Q: What does r2SCAN, against HSE06's band edges give for the point defect C_{i} in alpha-PbO2-type MgF2?
A: The donor transition level below the conduction band minimum is 5.05 eV, the acceptor level above the VBM is 7.22 eV and the ionisation energy of the defect's deepest level with respect to the closer band edge is 4.62 eV.

Task: estimate the r2SCAN, against HSE06's band edges result for interstitial Ni in Sr3CaO4 (Pm-3m).
Answer: donor transition level below the conduction band minimum 2.03 eV and ionisation energy of the defect's deepest level with respect to the closer band edge 2.03 eV

Task: estimate the r2SCAN, against HSE06's band edges result for Ti on Al's site in rhombohedral BiAlO3 (R3c).
Answer: donor transition level below the conduction band minimum 0.93 eV and ionisation energy of the defect's deepest level with respect to the closer band edge 0.93 eV

Task: estimate the r2SCAN, against HSE06's band edges result for the point defect Co_{In} in InAlN2 (Pmc2_1, orthorhombic).
Answer: donor transition level below the conduction band minimum 1.85 eV, acceptor level above the VBM 1.89 eV and ionisation energy of the defect's deepest level with respect to the closer band edge 0.65 eV

Task: estimate the r2SCAN+rVV10, against HSE06's band edges result for the point defect Pb_{V} in V2O5 (C2/m, monoclinic).
Answer: donor transition level below the conduction band minimum 1.95 eV, acceptor level above the VBM 2.74 eV and ionisation energy of the defect's deepest level with respect to the closer band edge 1.19 eV

Q: What does r2SCAN, against HSE06's band edges give for Cu on Mg's site in Ca2MgO3 (P-3m1)?
A: The donor transition level below the conduction band minimum is 4.17 eV, the acceptor level above the VBM is 3.02 eV and the ionisation energy of the defect's deepest level with respect to the closer band edge is 2.71 eV.

Task: estimate the r2SCAN, against HSE06's band edges result for the point defect Si_{P} in LaP7 (P2_1/c, monoclinic).
Answer: donor transition level below the conduction band minimum 0.69 eV, ionisation energy of the defect's deepest level with respect to the closer band edge 0.69 eV, acceptor level above the VBM 0.75 eV, classical barrier for nonradiative carrier capture 0.28 eV and E_peak of the acceptor emission 0.52 eV

Q: What does r2SCAN, against HSE06's band edges give for the point defect Zr_{Nb} in Li4Ta3NbO12 (R3, rhombohedral)?
A: The donor transition level below the conduction band minimum is 4.20 eV, the acceptor level above the VBM is 1.00 eV and the ionisation energy of the defect's deepest level with respect to the closer band edge is 1.00 eV.